Computed values

copper germanium telluride (Cc) was studied in MGGAC, where its electronic density of states near the Fermi level (within about 0.4 eV) equals 0.116 states/eV per atom.
Within HSE06, a phosphorus atom occupying a nitrogen lattice site in Ti$_2$RhN (R-3m) (1 in 7) is found to have an electronic density of states near the Fermi level (within about 0.4 eV) of 0.486 states/eV per atom.
Within r2SCAN, a germanium atom occupying a tin lattice site in AgGaSn$_2$ (P4/mmm) (12.5% Ge) (remark: doubtful) is found to have an electronic density of states near the Fermi level (within about 0.4 eV) of 0.336 states/eV per atom.
A lutetium atom occupying a titanium lattice site in Ti$_2$Rh (I4/mmm) (1 in 18) was studied in PBEsol, where its electronic density of states near the Fermi level (within about 0.4 eV) equals 0.722 states/eV per atom.
Within HSE06, neutral argon in an interstitial position in Sr$_3$Ag$_8$Sn (Cm) (36-atom cell) is found to have an electronic density of states near the Fermi level (within about 0.4 eV) of 0.320 states/eV per atom.
Within r2SCAN-L, CrPt$_5$ (P-62m) is found to have an electronic density of states near the Fermi level (within about 0.4 eV) of 1.285 states/eV per atom, a spin polarization P close to the Fermi level of 42.13 % and a max. atomic spin moment m$_s$ of 2.988 Bohr magnetons.
Within HSE12s, neutral copper on the gallium site in Cu$_9$ZnGa$_2$ (P4/mmm) (48-atom cell) is found to have an electronic density of states near the Fermi level (within about 0.4 eV) of 0.219 states/eV per atom.
Within r2SCAN, Ta$_5$Rh (P4/mmm) is found to have an electronic density of states near the Fermi level (within about 0.4 eV) of 0.780 states/eV per atom.